Simulation summary

Bi2Te3-type diindium tritelluride, cadmium incorporated on the indium sublattice, 1 in 14 by LDA => near-Fermi-level density of states (DOS, window half-width ≈ 0.4 eV) 0.413 states/eV per atom
Ti6VMoC6N2 (Pm, #6) by PBEsol => near-Fermi-level density of states (DOS, window half-width ≈ 0.4 eV) 0.350 states/eV per atom, largest normal-mode wavenumber at the simulation cell's Brillouin-zone center 745.9 cm^-1, energy of mixing ΔE_mix (reference states: Ti3MoC3N and Ti3VC3N, both in space group R3m) -0.784 meV per atom
Ba2AgZn3 (Fmmm, #69), neutral barium vacancy (next to 2 Ag and 10 Zn), 24-atom cell by PBEsol => average outward relaxation of the first-neighbor shell around the defect -0.100 Å, largest host-atom relaxation distance 0.745 Å
TiMoVO6 (P4_2nm, #102), (100)-oriented surface, 4.7 Å film by LDA => calculated energy gap 0.00 eV
Mg3Zn2CdSe3Te3 (Cm, #8) by PBEsol => E_form -0.77 eV/atom
Ca3STe2 (P6_3/mmc, #194), (10-10)-oriented surface, 7.3 Å film by optPBE-vdW (remark: doubtful: it includes the strain energy of another functional's geometry) => surface formation energy 0.88 J/m^2
CoAuSn4 (P4/mmm) by vdW-DF3-opt1 => V/N 22.1 Å³/atom
SrMg5In2 (Immm, #71), (010)-oriented surface, 4.3 Å film by r²SCAN => surface formation energy 0.68 J/m^2